Ta-Ni-Rh compound Ta4NiRh (I422) | DFT-r2SCAN | ΔEf -0.30 eV atom⁻¹
Mg3NiAl3Si2 (P-62m) | DFT-r2SCAN | C11 164 GPa | C12 51.3 GPa | C13 57.2 GPa | C33 136 GPa | C44 57.8 GPa
Eu2BN2Br (R-3m) | DFT-r2SCAN | europium site moment 6.70 μB | nitrogen site moment -0.03 μB
Hf-Pd-Al compound Hf3Pd2Al4 (C2/m) | DFT-r2SCAN | DOS at the Fermi level 0.57 per eV per atom
C13H11CuN3O6 (P-1) | r²SCAN+rVV10 | E_hull 256 meV per atom | cohesive energy 5.08 eV atom⁻¹ | D_calc 1.94 g/cm^3
Li2MgN2H2 (Pbcn) | DFT-r2SCAN | 2p orbital population per N atom (occupied states) 4.8 | VBM-referenced center of mass of the occupied N 2p partial DOS -2.00 eV | 1s orbital population per H atom (occupied states) 0.3 | VBM-referenced center of mass of the occupied H 1s partial DOS -4.74 eV
Ti-Ir-Pd compound Ti2IrPd (P4/mmm) | DFT-r2SCAN | interband ε2 at 3 eV 18 | interband ε2 at 5 eV 12
Ti-Pd-Pt compound Ti5PdPt2 (P-4m2) | DFT-r2SCAN | unscreened plasma frequency 3.20 eV | RMS Fermi velocity 2.88 ×10⁵ m/s | ρλ 15.7 ×10⁻¹⁶ Ω m² | lowest Drude plasma frequency 2.46 eV | maximum plasma frequency 3.51 eV | best-axis ρλ 12.9 ×10⁻¹⁶ Ω m²